formula; symmetry; method; result
La3Ge5; P-62c, No. 190; r²SCAN; "La 5d electron count per atom (filled states) 2.2; normalized first moment of the occupied La 5d projected density of states about E_F -2.16 eV; La 4f electron count per atom (filled states) 0.2; normalized first moment of the occupied La 4f projected density of states about E_F -1.61 eV; Ge 4s electron count per atom (filled states) 1.3; normalized first moment of the occupied Ge 4s projected density of states about E_F -8.46 eV"
Sr2CaPd8Pt; R-3m, No. 166; r²SCAN; "imaginary part of the dielectric constant due to interband transitions at 0.5 eV 64; imaginary part of the dielectric constant due to interband transitions at 0.75 eV 38; imaginary part of the dielectric constant due to interband transitions at 1 eV 51; imaginary part of the dielectric constant due to interband transitions at 1.25 eV 37; imaginary part of the dielectric constant due to interband transitions at 1.5 eV 24; imaginary part of the dielectric constant due to interband transitions at 2 eV 18"
TiNiP2; P4/nmm, No. 129; r²SCAN; ρλ product along the least favorable axis 42.9 ×10⁻¹⁶ Ω m²
C12H20MnN6O8S2; C2/m, No. 12; r2SCAN+rVV10; average spin moment per Mn atom including induced moments 5 μB
FeCoNi2; I4/mmm, No. 139; r²SCAN; "width of the photon-energy range with hyperbolic dispersion 0.00 eV; absorptive part ε_2 of the interband dielectric function averaged from 800 to 2500 nm 23"
Ba3Ge2Te6; I4/mmm, No. 139; r2SCAN+rVV10; "L* value 56; CIE a* -5; CIE b* 0.00; colour coordinate C* (CIELAB) 5"
Fe2Rh3; P-3m1, No. 164; r²SCAN; density of states at the Fermi energy 0.79 per eV per atom
Fe8Co2Rh; C2/m, No. 12; r²SCAN; "mean atoms-in-molecules (AIM) charge on Fe 0.15 e; mean atoms-in-molecules (AIM) charge on Co -0.20 e; mean atoms-in-molecules (AIM) charge on Rh -0.79 e"
Pt6Bi2P; C2/m, No. 12; r²SCAN; "bare Drude plasma energy 3.96 eV; minimum unscreened ħω_p over polarizations 3.38 eV; ħω of the lowest plasmon 16.89 eV; solar absorptance α_s (opaque) 40 %; visible light transmittance of a 10 nm film 18 %; width of the photon-energy range with hyperbolic dispersion 0.00 eV"
LiMnUSe4; Imma; r2SCAN+rVV10; "magnitude of the Mn quadrupole coupling constant 9.04 MHz; position of the highest-frequency peak in the manganese NQR spectrum 2.49 MHz"
C4H18Cl6Hg3N2O2S2; P-1, No. 2; r2SCAN+rVV10; "elastic constant C11 38.1 GPa; elastic constant C12 18.7 GPa; elastic constant C13 23.6 GPa; elastic constant C22 36.9 GPa; elastic constant C23 15.2 GPa; elastic constant C33 42.4 GPa"
Cs2Sc2TeSe3; P3m1; r2SCAN+rVV10 shifted to the HSE06 gap; "refractive index at 589 nm (E ⊥ c) 2.96; n (E ∥ c, λ = 589 nm) 2.60"
Zr6Si2P; P-62m; r²SCAN; "imaginary part of the dielectric constant due to interband transitions at 3 eV 14; imaginary part of the dielectric constant due to interband transitions at 5 eV 9.4"
Na2GaCrO4; P2/m, No. 10; r2SCAN+U shifted to the HSE06 gap; "refractive index in the long-wavelength limit 1.87; high-frequency dielectric constant 3.48; real refractive index (589 nm) 1.90; optical anisotropy Δn in the long-wavelength limit 0.113; birefringence value (Δn) at λ = 589 nm 0.124; V_d 39"
Zr2PdAl3; P63/mmc, No. 194; r²SCAN; "orbital-resolved DOS at E_F for Zr 4d (eV⁻¹ per Zr atom) 0.96; orbital-resolved DOS at E_F for Pd 4d (eV⁻¹ per Pd atom) 0.23; orbital-resolved DOS at E_F for Al 3p (eV⁻¹ per Al atom) 0.17"
Pb2Mn2CrO9; P-1; r2SCAN+U; "bulk/shear modulus ratio 1.99; longitudinal wave velocity 4.17 km/s; shear wave velocity 2.29 km/s; average sound velocity 2.55 km/s; T_Debye 322 K; minimum lattice thermal conductivity κ_min 0.87 W/mK"